GGA-PBE predicts that NbSbHTe (space group R3m) has a heat of formation of -0.2 eV atom⁻¹.